First-principles data

We ran scalar-relativistic r2SCAN on an isolated pair of neutral Cr and Ga atoms (lowest electronic state found, spin-unrestricted) and found that its expectation value of S² (0.25 Å apart) is 0.75, its expectation value of S² (0.3 Å apart) is 0.76, its expectation value of S² (0.35 Å apart) is 0.76, its expectation value of S² (0.4 Å apart) is 0.75, its expectation value of S² (0.45 Å apart) is 0.75 and its expectation value of S² (0.5 Å apart) is 0.78.